Simulation summary

| compound | symmetry | theory | remark | enthalpy of mixing ΔH$_{mix}$ from the Pm$\bar{3}$m end members CoAl and CoFe [meV/atom] |
|---|---|---|---|---|
| Co3Al2Fe | P-3m1 | r2SCAN+rVV10 | doubtful: it includes the strain energy of another functional's geometry | 9.660 |